Computed values

Calculations on a sheet of 4H-NbSe2 (space group P-6m2) (4 layers) with r2SCAN yield a mean density of states in a window of roughly ±0.2 eV centred on EF of 0.892 states/eV per atom.
With PBEsol, we obtain for an As dopant on an O site (site 3 of 3) in Sn3GeO8 (space group Immm, orthorhombic) (1 of 16 replaced) a lattice parameter a of 6.346 Å, a unit cell dimension b of 6.741 Å, a lattice constant c of 6.967 Å, a mean distance between the dopant and its 3 nearest neighbours of 2.232 Å and a lattice volume change on a per-atom basis of 8.406 %.
With PBE, we obtain for the (010) surface of ZrTiS4 (space group P21/m) (3.7 Å film) an ionization potential (IP) of 6.4 eV.
Calculations on a nanosheet of GeSSe (space group P3m1, trigonal) (2L) with LDA (remark: doubtful) yield an electron work function of 6.0 eV.
With PBE, we obtain for a (001)-oriented film of ZnWO4 (approx. thickness 7 Å, S instead of the outermost O) an ionization potential (IP) of 6.8 eV.
Calculations on a neutral interstitial H atom in Al2PAs (space group P-4m2, tetragonal) (32-atom cell, chemical potentials of the pure elements) with PET-OMat-S (machine-learned potential) yield a ΔEf of 1.3 eV.
Calculations on Bi2SbAsS4I4 (space group Pm, monoclinic) with PET-OMat-S+D3(BJ) (machine-learned potential) yield a cell volume per atom of 29 Å³/atom.
With PBEsol, we obtain for cubic ZrOS a ΔEf of -2.6 eV atom⁻¹.
Calculations on the (100) surface plane of ZrTiO4 (space group I-4m2, tetragonal) (thickness t = 5.9 Å) with PBE yield an ionization potential (IP) of 6.6 eV.
With PBE+D3(BJ), we obtain for a sheet of InGaSe2 (space group P-3m1) (1 layer) a ΔEf of -0.4 eV atom⁻¹.
With r2SCAN, we obtain for the (100) surface of C11b Cr2Al (space group I4/mmm) (7.3 Å film) (remark: doubtful) a mean density of states in a window of roughly ±0.2 eV centred on EF of 1.044 states/eV per atom.
Calculations on WGeSi (space group I4mm, tetragonal) with PBE yield a mean density of states in a window of roughly ±0.4 eV centred on EF of 0.216 states/eV per atom.
With PBE+D3, we obtain for a sheet of Sb4SeS5 (remark: doubtful) an electron affinity of 5.2 eV.
Calculations on a nanosheet of BiSb3Te6 (space group Cm, monoclinic) (1-layer-thick film) with PBE+D4 yield an electron affinity of 4.1 eV.
With r2SCAN+D3(BJ), we obtain for neutral interstitial P in zinc-blende GaP (space group F-43m, cubic) (32 atoms/cell) a computed largest eigenvalue gap in the neighborhood of the Fermi level of 1.051 eV and a computed E_gap (HOMO-LUMO) of 0.000 eV. Measurements on undoped GaP (zincblende, F-43m) find a band gap of 2.3 eV (300 K).
With PBE, we obtain for Ba2ZrTiO6 (space group P4mm, tetragonal) a lattice parameter a of 5.810 Å and a lattice constant c of 4.249 Å.
With r2SCAN+rVV10, we obtain for a Bi dopant on a Sn site (next to 2 S and 4 Se) in a sheet of Sn2GeSSe5 (1 of 6 replaced) (remark: doubtful: it includes the strain energy of another functional's geometry) a substitution energy of 1.2 eV.
Calculations on the (110) surface of Sc2Ta2GaAs (space group F222) (6.8 Å film) with PBE yield a surface energy per unit area of 1.8 J/m².
Calculations on the (11-20) surface plane of Ni2Al5 (space group R-3m, rhombohedral) (thickness t = 4.3 Å) with PBE (remark: doubtful: the k-mesh, or the interpolation on it, may be too coarse) yield a mean density of states in a window of roughly ±0.2 eV centred on EF of 0.584 states/eV per atom.
Calculations on a nanosheet of Bi2SSeTe (space group R3m, rhombohedral) (2L) with PBE+D3(BJ) (remark: doubtful) yield an electron affinity of 4.6 eV.
With PBE, we obtain for neutral Au on the Zn site in AuLiZn2 (space group Fm-3m, cubic) (32-atom cell, chemical potentials of the pure elements) a ΔEf of 0.1 eV.
With PBEsol, we obtain for the (11-20) surface of MgAu2PbSn2 (space group R3m) (9.2 Å film) (remark: doubtful) a mean density of states in a window of roughly ±0.2 eV centred on EF of 0.394 states/eV per atom.
With HSE06@PBE, we obtain for a sheet of Ge2TeSe an electron affinity of 3.2 eV.
Calculations on the (100) surface of Bi2Se3 (space group Pnma) (11.6 Å film) with HSE06 yield a computed direct gap Eg,dir of 1.572 eV. In experiments on bulk Bi2Se3 (R-3m), the band gap is 0.3 eV (298 K).
With PBEsol, we obtain for Co2Pd (space group I4/mmm) a computed bandgap of 0.0 eV.
Calculations on the (11-20) surface plane of GaAlN2 (space group R3m, rhombohedral) (thickness t = 9.4 Å) with PBEsol yield a surface energy per unit area of 2.2 J/m².
With LDA, we obtain for K2Pb7 (space group P-3m1) a cell volume per atom of 33 Å³/atom.
With PBEsol, we obtain for the (11-20) surface plane of CdZn4S5 (space group R3m, rhombohedral) (thickness t = 5.8 Å) an ionization potential (IP) of 6.1 eV.
Calculations on Ga3Al2InN6 (space group P31m) with PBE yield an effective mass of electrons of 0.21 m_e.
With PBEsol, we obtain for a P dopant on a S site in a sheet of InS (12.5% P-doped) a total magnetic moment per cell of 0.994 μ_B and a max. atomic spin moment ms of 0.173 μ_B.
Calculations on MgCdZnO3 (space group Cm, monoclinic) with PBEsol (remark: doubtful) yield an orientationally averaged effective hole mass (harmonic average) of 0.562 m_e.
With HSE06@PBE, we obtain for the (11-20) surface plane of 2H-GaAs (thickness t = 4.0 Å) an ionization potential (IP) of 5.9 eV. In experiments on GaAs (F-43m), the ionisation energy is 5.47 eV (vacuum-cleaved surface).